formula, space group, system, functional, lowest optical phonon frequency at Γ (imaginary shown as negative) [cm⁻¹]
HfCoNiSi3, R3m, -1% biaxial strain in the (0001) plane, DFT-r2SCAN, 119.9
HfNiCuIn, F-43m, -, DFT-r2SCAN, 128.9
PbVO2, "R-3m, #166", -2% uniaxial strain along [11-20], DFT-PBEsol, 32.54
C6Br4O6Ru2, C2/m, at 1 GPa, r2SCAN+D3(BJ), 37.93